DFT results

Formula	Case	Method	Remark	¹¹B isotropic HFCC [MHz]	¹¹B anisotropic hyperfine constant b (A∥ = a + 2b) [MHz]
hexagonal BN	interstitial H adjacent to a C-for-N substitution, at the measured lattice, charge -1, spin 1/2, about C3v symmetry, nucleus: B with 3 N at 1.45 Å, 3.32 Å from the atom with the most spin, mean of 3 alike	r2SCAN on HSE06 geometries	this charge is never the stable one; in a test radical the isotropic part was over 25% off the all-electron value	3.41	1.50